Simulation summary

1. TaNiIrPt [I-4m2]: r²SCAN absolute value of eQV_zz/h at the nickel nucleus 14.0 MHz, highest nuclear quadrupole resonance frequency of nickel 7.02 MHz
2. Zr3Ta4 [I4/mmm]: r²SCAN (remark: metallic, and in good metals electrons carry most of the heat) Pugh ratio (K/G) 2.55, longitudinal wave velocity 4.13 km s⁻¹, transverse sound velocity 2.09 km s⁻¹, mean sound velocity v_m 2.35 km s⁻¹, characteristic Debye temperature Θ 257 K, minimum lattice thermal conductivity κ_min 0.62 W/m-K
3. Ni2Pd3Pt3 [Immm]: r²SCAN electronic DOS at the Fermi energy 0.77 per eV per atom
4. LaY2Pt2AgIn3 [Amm2]: r²SCAN formation enthalpy -0.92 eV/atom